Within HSE06-D3(BJ)//r²SCAN+rVV10 with a CCSD(T) cluster correction, the etch step (*O)3Si(CH3) + HCl(g) → (*O)2SiCl(CH3) + *OH (HCl breaking the Si-O back bond) on (101) α-cristobalite SiO2 bearing 4.9 CH3 groups bonded to Si per nm² (computational cell spanning 1.63 nm² in the surface plane) (remark: r2SCAN+rVV10 missed its lab check on barriers) is found to have an activation energy from the adsorbed state of 1.76 eV, an ETS (relative to separated reactants) of 1.44 eV and a ΔE‡_rev of 0.66 eV.